1. near-interfacial V_O in an amorphous Al2O3/InGa3Zn2O8 bilayer, both layers amorphous, 0.7 Å into the amorphous Al2O3 from interface 1, total charge 0, reaction: the O vacancy + H2 → 2 H on its cations: HISS (remark: one path at one site in one model; the reactants have a lower arrangement; not checked against measurements) ΔEIS vs. neutral site + H2(g) 1.03 eV
2. a regular Hf-O bond near the interface of amorphous HfO2 on amorphous InGaZnO4, 2.4 Å into the amorphous HfO2 from interface 1, total charge 0, reaction: among the atoms of Hf-O + H2, a step that breaks O-H, Hf-H, Hf-O, Hf-H, Hf-O, Hf-O, Hf-O and Hf-O and forms Zn-O, O-Hf, O-H, Hf-O, Hf-O, Hf-O and O-H: HSE06 (remark: one path at one site in one model; an end point may not be fully relaxed; not checked against measurements) ΔEIS vs. neutral site + H2(g) 1.25 eV
3. a regular Hf-O bond near the interface of amorphous HfO2 on amorphous InGa3Zn2O8, 3.0 Å into the amorphous HfO2 from interface 1, total charge 0, reaction: Hf-O + H2 → Hf-H + H-O: r2SCAN (remark: one path at one site in one model; the reactants have a lower arrangement; not checked against measurements) ΔEIS vs. neutral site + H2(g) 1.25 eV
4. regular network In-O bond near the interface of a-In2O3 with an a-HfO2 overlayer, 1.1 Å into the amorphous In2O3 from interface 2, total charge 0, reaction: In-O + H2 → In-H + H-O: r2SCAN (remark: one path at one site in one model; an end point may not be fully relaxed; not checked against measurements) ΔEIS vs. neutral site + H2(g) 0.74 eV, energy of the transition state with respect to the neutral site plus free H2 1.01 eV, energy of the reaction-path end point relative to the neutral site and H2 at infinite separation 0.34 eV